First-principles data

r2SCAN+rVV10 run on MgF₂ (bulk) (P42/mnm), etch reaction MgF2(s) + N2H4(g) → MgF2(N2H4)(g) finished: overall reaction energy, normalized per atom removed = 2.97 eV
r2SCAN+rVV10 run on F-terminated m-ZrO₂(1̄11) (18.0 F nm⁻²), reaction Zr* + 4 F* + Htfac(g) → Zr vacancy + ZrF3(tfac)(g) + HF(g) (tfac = trifluoroacetylacetonate) at a top Zr atom (originally bonded to 6 F; already out on the surface, 6.4 Å from its lattice site), in a rebuilt form of the surface, 1.33 nm² cell (remark: this method missed its lab check on which materials etch; the surface has many rebuilt forms, and lower ones may exist; the surface is metastable, as it has a lower form) finished: overall reaction energy, normalized per atom removed = 2.41 eV
ωB97M-V//r2SCAN+rVV10 run on CuI (110), reaction Cu* + I* + 2 PMe3(g) → Cu vacancy + CuI(PMe3)2(g) at a top Cu atom (originally bonded to 3 I), 1.52 nm² cell (remark: not checked against measurements; includes a rearrangement of the surface; the vacancy's form may be peculiar to r2SCAN+rVV10) finished: overall reaction energy, normalized per atom removed = 0.94 eV
RPBE//r2SCAN+rVV10 run on BaF₂ (111), reaction Ba* + 2 F* + 2 PMe3(g) → Ba vacancy + BaF2(PMe3)2(g) at a top Ba atom (originally bonded to 7 F), 1.48 nm² cell (remark: not checked against measurements) finished: overall reaction energy, normalized per atom removed = 3.76 eV
rev-vdW-DF2//r2SCAN+rVV10 run on CuCl2(001), reaction Cu* + 2 Cl* + 2 PEt3(g) → Cu vacancy + CuCl2(PEt3)2(g) at a top Cu atom (originally bonded to 4 Cl), 1.67 nm² cell (remark: not checked against measurements; a lower magnetic state may exist; its electronic state is in doubt) finished: overall reaction energy, normalized per atom removed = -0.06 eV
ωB97M-V//r2SCAN+rVV10 run on SrF₂ (111), reaction Sr* + 2 F* + 2 Hdmae(g) → Sr vacancy + Sr(dmae)2(g) + 2 HF(g) (dmae = 2-dimethylaminoethoxide) at a top Sr atom (originally bonded to 7 F), 1.29 nm² cell (remark: r2SCAN+rVV10 missed its lab check on which materials etch) finished: overall reaction energy, normalized per atom removed = 7.49 eV
RPBE//r2SCAN+rVV10 run on FeF3(01-12) at its fivefold site, reaction Fe* + 3 F* + 3 Hacac(g) → Fe vacancy + Fe(acac)3(g) + 3 HF(g) at a top Fe atom (originally bonded to 5 F), 1.33 nm² cell (remark: r2SCAN+rVV10 missed its lab check on which materials etch; another spin state is close in energy) finished: overall reaction energy, normalized per atom removed = 2.38 eV
r2SCAN+rVV10 run on ScF₃(100) surface at a six-coordinate site, reaction Sc* + 3 F* + 3 SiBr4(g) → Sc vacancy + ScBr3(g) + 3 SiFBr3(g) at a top Sc atom (originally bonded to 6 F), 1.62 nm² cell (remark: this method missed its lab check on which materials etch; includes a rearrangement of the surface; the vacancy's form may be peculiar to r2SCAN+rVV10) finished: overall reaction energy, normalized per atom removed = 3.21 eV
ωB97M-V//r2SCAN+rVV10 run on NiCl₂(101̄4) with one added NiCl₂ unit, reaction Ni* + 2 Cl* + en(g) → NiCl2(en)(g) (en = ethylenediamine) at the added Ni atom (originally bonded to 4 Cl), 1.44 nm² cell (remark: not checked against measurements) finished: overall reaction energy, normalized per atom removed = -0.86 eV
ωB97M-V//r2SCAN+rVV10 run on AgCl (100), reaction Ag* + Cl* + CO(g) → Ag vacancy + AgCl(CO)(g) at a top Ag atom (originally bonded to 4 Cl), 1.81 nm² cell (remark: not checked against measurements; the whole slab distorted, so it may not be the real surface) finished: overall reaction energy, normalized per atom removed = 2.16 eV
r2SCAN+rVV10 run on CaF₂ (111), reaction Ca* + 2 F* + 2 HI(g) → Ca vacancy + CaI2(g) + 2 HF(g) at a top Ca atom (originally bonded to 7 F), 1.52 nm² cell (remark: this method missed its lab check on which materials etch) finished: overall reaction energy, normalized per atom removed = 5.95 eV
RPBE//r2SCAN+rVV10 run on bulk Ni (Fm-3m), etch reaction Ni(s) + HCOOH(g) → Ni(HCOO)(g) + 0.5 H2(g) (remark: only r2SCAN+rVV10 has a lab check's verdict) finished: overall reaction energy, normalized per atom removed = 2.86 eV
HSE06-D3(BJ)//r2SCAN+rVV10 run on β-ZrF4(100) with one added ZrF4 unit, reaction Zr* + 4 F* + Hdmae(g) → ZrF3(dmae)(g) + HF(g) (dmae = 2-dimethylaminoethoxide) at the added Zr atom (originally bonded to 6 F), 1.54 nm² cell (remark: r2SCAN+rVV10 missed its lab check on which materials etch) finished: overall reaction energy, normalized per atom removed = 1.39 eV
ωB97M-V//r2SCAN+rVV10 run on MnCl₂ (101̄4), reaction Mn* + 2 Cl* + HCOOH(g) → Mn vacancy + MnCl(HCOO)(g) + HCl(g) at a top Mn atom (originally bonded to 5 Cl), 1.58 nm² cell (remark: r2SCAN+rVV10 missed its lab check on which materials etch) finished: overall reaction energy, normalized per atom removed = 3.25 eV
ωB97M-V//r2SCAN+rVV10 run on bulk LaCl3 (P63/m), etch reaction LaCl3(s) + NMe3(g) → LaCl3(NMe3)(g) (remark: only r2SCAN+rVV10 has a lab check's verdict) finished: overall reaction energy, normalized per atom removed = 2.26 eV
rev-vdW-DF2//r2SCAN+rVV10 run on fluorinated Y₂O₃(111) surface of the bixbyite phase at a F coverage of 3.1 nm⁻², reaction Y* + 3 F* + 2 Si(CH3)3(OCH3)(g) → Y vacancy + YF(OCH3)2(g) + 2 SiF(CH3)3(g) at a top Y atom (originally bonded to 3 O and 3 F), 1.94 nm² cell (remark: r2SCAN+rVV10 missed its lab check on which materials etch) finished: overall reaction energy, normalized per atom removed = 7.96 eV
rev-vdW-DF2//r2SCAN+rVV10 run on rutile-structured SnO₂(110) after surface fluorination to 9.3 F/nm², reaction Sn* + 4 F* + 4 iPrOH(g) → Sn vacancy + Sn(OiPr)4(g) + 4 HF(g) at a top Sn atom (originally bonded to 5 O and 1 F), 1.29 nm² cell (remark: r2SCAN+rVV10 missed its lab check on which materials etch; sensitive to the slab's thickness) finished: overall reaction energy, normalized per atom removed = 5.57 eV
r2SCAN+rVV10 run on Fe₂O₃ (bulk) (R-3c), etch reaction 1/2 Fe2O3(s) + 3 Hhfac(g) → Fe(hfac)3(g) + 1.5 H2O(g) (remark: another spin state is close in energy) finished: overall reaction energy, normalized per atom removed = -0.22 eV
RPBE//r2SCAN+rVV10 run on β-ZrF₄(100) bearing one additional ZrF₄ unit, reaction Zr* + 4 F* + 2 HI(g) → ZrF2I2(g) + 2 HF(g) at the added Zr atom (originally bonded to 6 F), 1.54 nm² cell (remark: r2SCAN+rVV10 missed its lab check on which materials etch) finished: overall reaction energy, normalized per atom removed = 0.51 eV
HSE06-D3(BJ)//r2SCAN+rVV10 run on SnF₄ (bulk) (I4/mmm), etch reaction SnF4(s) + 3 Htfac(g) → SnF(tfac)3(g) + 3 HF(g) (tfac = trifluoroacetylacetonate) (remark: only r2SCAN+rVV10 has a lab check's verdict) finished: overall reaction energy, normalized per atom removed = 1.48 eV
ωB97M-V//r2SCAN+rVV10 run on GaF3(01-12) with one added GaF3 unit, reaction Ga* + 3 F* + 3 Zn(C2H5)2(g) → Ga(C2H5)3(g) + 3 ZnF(C2H5)(g) at the added Ga atom (originally bonded to 6 F), 2.01 nm² cell (remark: r2SCAN+rVV10 missed its lab check on which materials etch) finished: overall reaction energy, normalized per atom removed = 2.01 eV
RPBE//r2SCAN+rVV10 run on a-SiO₂, 1.4 free OH per square nanometre, reaction Si* + 4 CH3OH(g) → Si vacancy holding 4 H + Si(OCH3)4(g) at a top Si atom (originally bonded to 4 O), 1.45 nm² cell (remark: r2SCAN+rVV10 missed its lab check on which materials etch; a state may be metastable; another Si also takes a fifth neighbour, which the equation doesn't show; one patch of a glass that a learned potential made; the site is in a strained three-membered ring; the surface is metastable, as it has a lower form) finished: overall reaction energy, normalized per atom removed = -1.36 eV
r2SCAN+rVV10 run on InF₃ (bulk) (R-3c), etch reaction InF3(s) + PEt3(g) → InF3(PEt3)(g) finished: overall reaction energy, normalized per atom removed = 1.72 eV
RPBE//r2SCAN+rVV10 run on chlorinated monoclinic HfO2(-111), with 9.2 Cl per nm², reaction Hf* + 4 Cl* + 2 PF3(g) → Hf vacancy + HfCl4(PF3)2(g) at a top Hf atom (originally bonded to 4 O and 3 Cl), 1.31 nm² cell (remark: not checked against measurements; includes the strain of a crowded layer; may include a rearrangement of the surface) finished: overall reaction energy, normalized per atom removed = -2.10 eV
ωB97M-V//r2SCAN+rVV10 run on La₂O₃ (bulk) (P-3m1), etch reaction 1/2 La2O3(s) + 3 CH3COOH(g) → La(CH3COO)3(g) + 1.5 H2O(g) (remark: only r2SCAN+rVV10 has a lab check's verdict) finished: overall reaction energy, normalized per atom removed = 0.13 eV
HSE06-D3(BJ)//r2SCAN+rVV10 run on bulk NiF2 (P42/mnm), etch reaction NiF2(s) + HI(g) → NiFI(g) + HF(g) (remark: only r2SCAN+rVV10 has a lab check's verdict) finished: overall reaction energy, normalized per atom removed = 2.45 eV
RPBE//r2SCAN+rVV10 run on non-crystalline HfOF₂, reaction Hf* + 4 F* + HCOOH(g) → Hf vacancy + HfF3(HCOO)(g) + HF(g) at a top Hf atom (originally bonded to 6 F), 1.39 nm² cell (remark: r2SCAN+rVV10 missed its lab check on which materials etch; one site of one small amorphous model) finished: overall reaction energy, normalized per atom removed = 1.17 eV